## In3AlGa2Se6, sheet, +1.2% biaxial strain in its plane
PW91 results
remark: doubtful
EA: 4.3 eV

## In2TeSe, sheet, +1% uniaxial strain in its plane, at right angles to a shortest lattice vector
r2SCAN results
remark: doubtful
EA: 4.1 eV

## SnZrS4, two-dimensional (2D) nanosheet
SCAN results
EA: 6.3 eV

## GeTiO3, sheet
PBE results
EA: 3.9 eV

## InSb3Te6, two-dimensional (2D) nanosheet
HSE06@PBE results
remark: doubtful
EA: 4.5 eV

## Sn3MgO4, two-dimensional (2D) nanosheet
PBE+D3(BJ) results
remark: doubtful
EA: 2.1 eV

## SnSb2S2Te2, two-dimensional (2D) nanosheet, strained +2% along both in-plane axes
revPBE results
remark: doubtful
EA: 4.9 eV

## WO2, sheet
PBE results
EA: 5.0 eV

## In3GaS4, two-dimensional (2D) nanosheet, strained -1% along both in-plane axes
PBE results
remark: doubtful
EA: 4.3 eV

## SnSSe, two-dimensional (2D) nanosheet
r2SCAN results
remark: doubtful
EA: 5.7 eV

## GaSe, two-dimensional (2D) nanosheet, uniaxial ε = -0.5% along the shortest lattice translation
r2SCAN results
EA: 3.5 eV

## Pb4Te3Se, two-dimensional (2D) nanosheet
r²SCAN+rVV10 results
remark: doubtful
EA: 3.4 eV